{"compound": "an NbOI2-type monolayer of NbOBr2", "system": "at +4% strain along the metal-oxygen chain axis with the other axis held, in a form with no polar shift, on the polar form's lattice", "method": "LDA", "remark": "not checked against measurements", "energy relative to the polar form [meV per 8-atom cell]": 173.80}
{"compound": "an NbOI2-type monolayer of NbOI2", "system": "at -2% biaxial strain, in a form with no polar shift, on the polar form's lattice", "method": "GGA-PBEsol", "remark": "not checked against measurements; it has no polar well", "energy relative to the polar form [meV per 8-atom cell]": 0.0}
{"compound": "single-layer NbOCl2 with the NbOI2-type structure", "system": "at +4% biaxial strain, in a form with the cell's two metals shifted opposite ways, on the polar form's lattice", "method": "GGA-PBEsol", "remark": "not checked against measurements", "energy relative to the polar form [meV per 8-atom cell]": 16.81}